orthorhombic Ta₂O₅ (Cmmm, No. 65), (010)-oriented surface, 13.0 Å thick by RPBE → electron affinity 4.44 eV [experimental value: Ta2O5 (phase not stated): electron affinity 3.3 eV]
trigonal CdMg₂O₃ (P-3m1, No. 164), (10-10)-oriented surface, 5.4 Å thick by PBEsol → electron affinity 2.33 eV
2H-WSSe (P6₃mc, No. 186), atomically thin sheet, 3L by PBE+D3(BJ) (remark: doubtful) → electron affinity 3.30 eV
β-GaS (P6₃/mmc, No. 194), atomically thin sheet, thickness 1 layer by PBE → electron affinity 3.74 eV
trigonal AlIn₅N₆ (P31m, No. 157), (10-10)-oriented surface, 15.6 Å thick by PW91 → electron affinity 4.81 eV
Bi₂Sb₂SeTe₅, atomically thin sheet by PBE (remark: doubtful) → electron affinity 4.10 eV
trigonal HfSSe (P3m1, No. 156), atomically thin sheet, 4L by rVV10 → electron affinity 5.18 eV
trigonal Al₂AsBi (P3m1, No. 156), (11-20)-oriented surface, 10.7 Å thick by AM05 → electron affinity 3.58 eV